DFT results

| crystal | space group | case | theory | result |
|---|---|---|---|---|
| tetragonal YSc2Ga2N5 | I4mm | - | DFT-PBEsol | formation energy from the elements -1.17 eV per atom |
| orthorhombic GeS | Pnma | +1.2% biaxial strain in the (100) plane | rev-vdW-DF2 | longest center-to-vertex distance in the Ge coordination polyhedron 2.478 angstrom; strain perpendicular to the (100) plane -0.506 % |
| trigonal NiCuSnBi | P3m1 | - | PET-OMat-S (machine-learned potential) | formation energy from the elements -0.04 eV per atom |
| orthorhombic CsNi3Sn3 | Pmmn | - | DFT-PBE | largest atomic spin magnetic moment 0.000 Bohr magnetons |